At the DFT (r2SCAN) level, AlAuHf [P-62m] shows a formation energy with respect to competing phases of -32 meV atom⁻¹ and a density of states at the Fermi energy of 0.28 per eV per atom.